Simulation summary

Compound  Symmetry  Case  Method  Remark  Result
hcp Hf  P63/mmc  +0.75% biaxial strain in the (10-10) plane  DFT-PBE  -  mean density of states in a window of roughly ±0.2 eV centred on E_F 0.793 states/eV per atom; average Fermi velocity 3.928 10⁵ m/s; E(ε) − E(0) 1.863 meV/atom; average in-plane stress (tensile positive) 1.527 GPa
Pt2Ni2GeSi3  Pm  +0.5% uniaxial strain along [010]  DFT-PBEsol  -  mean density of states in a window of roughly ±0.2 eV centred on E_F 0.240 states/eV per atom; E(ε) − E(0) 0.147 meV/atom; uniaxial stress σ (positive in tension) 0.685 GPa
Ga₅CoHf  No. 123  -  optB86b-vdW  -  mean density of states in a window of roughly ±0.2 eV centred on E_F 0.368 states/eV per atom
MgGeNBi  No. 156  -  DFT-r2SCAN  -  mean density of states in a window of roughly ±0.2 eV centred on E_F 0.121 states/eV per atom
CoTe2  -  sheet  AM05  -  mean density of states in a window of roughly ±0.2 eV centred on E_F 0.732 states/eV per atom
Te  No. 221  [110]–[001] shear strain: +4.5%  r²SCAN+D3(BJ)  doubtful: the differences between the cells may be largely numerical noise or rounding  mean density of states in a window of roughly ±0.2 eV centred on E_F 0.554 states/eV per atom
NbCo  P-6m2  -  DFT (LDA)  -  mean density of states in a window of roughly ±0.2 eV centred on E_F 1.404 states/eV per atom; average Fermi velocity 3.195 10⁵ m/s; spin polarisation near the Fermi level -1.86 %; maximum spin magnetic moment on a single atom 0.361 Bohr magnetons
CrWTaP₃  No. 156  in the unit cell of TaWMoP₃  DFT-r2SCAN  -  mean density of states in a window of roughly ±0.2 eV centred on E_F 0.552 states/eV per atom